r2SCAN-D4/SMD//B3LYP-D4 with no outer waters run on aqueous conversion of [Ga(C8H4O4)(H2O)4]⁺ (octahedral, singlet, ligand bound by 2 carboxyl O) to [Ga(C8H5O4)(OH)(H2O)4]⁺ (octahedral, singlet, ligand bound by 1 carboxyl O, protonated at carboxyl O), balanced by liquid water; ligand, in any protonation state: phthalate (remark: not checked against measurements) finished: change in standard Gibbs free energy at 25 °C = 0.1 kJ mol⁻¹
G0W0@ωB97X-D3(BJ)//ωB97X-D3(BJ) run on gaseous HfCl3(NC4H8), name: trichloro(pyrrolidino)hafnium (remark: not checked against measurements) finished: IE of occupied level 1, numbered from the top with degenerate levels merged = 9.3 eV, IE of occupied level 2, numbered from the top with degenerate levels merged = 11.6 eV, IE of occupied level 3, numbered from the top with degenerate levels merged = 11.7 eV, IE of occupied level 4, numbered from the top with degenerate levels merged = 11.9 eV, IE of occupied level 5, numbered from the top with degenerate levels merged = 12.1 eV, IE of occupied level 6, numbered from the top with degenerate levels merged = 12.4 eV
r2SCAN+rVV10 run on bare buckled-dimer Ge(100), p(2×2) cell, following iodine adsorption to 9.4 × 10¹⁴ cm⁻², reaction I(g) → I(surface), in-plane supercell area: 1.28 nm2 (remark: this method missed its lab check on metals; a rebuilt layer, which a real surface needn't reach) finished: integral reaction energy at this coverage, averaged from zero coverage = -2.20 eV
r2SCAN+rVV10 run on InGaZnO₄ (amorphous), reaction Zn-O + NH3 → Zn-NH2 + H-O of one molecule with one Zn-O bond, typical site, 1.97 Å Zn–O bond between the attacked Zn (bonded to 5 O) and the leaving O (bonded to 1 Ga, 1 Zn and 1 In, at 99° and 126° to the bond) (remark: barely checked against measurements; a learned potential made the glass; other bonds change too; probably about 0.2 eV too low, to judge by coupled cluster on molecules; the search is unsure in glasses with a metal; includes the molecule's move from another atom, where it may react more easily; the attacked bond doesn't fully break) finished: energy barrier relative to the most stable pre-reaction complex at the bond = 1.25 eV